First-principles data

## tetragonal Au2TiAl [P4/mmm]
HISS results
calculated band gap: 0.0 eV

## monoclinic K2CaCl4 [C2/m], biaxially strained by +2% in the (010) plane, cell otherwise fixed
HSEsol results
calculated band gap: 6.2 eV

## Sr2CdSb2 [Cmc21]
PBEsol results
calculated band gap: 0.6 eV

## cubic In3AlSb4 [P-43m]
HISS results
calculated band gap: 1.1 eV

## NaN3 [R-3m]
HSE06 results
calculated band gap: 5.5 eV

## trigonal YGa4BN6 [P3m1]
LDA results
calculated band gap: 1.6 eV

## cubic NbNiCo4 [F-43m]
HSE06 results
calculated band gap: 0.0 eV

## ZrTi3 [Cmcm]
LDA results
calculated band gap: 0.0 eV
measured: Ti0.75Zr0.25 (alloy, α (hcp), P63/mmc): band gap 0 eV (a metal, no gap)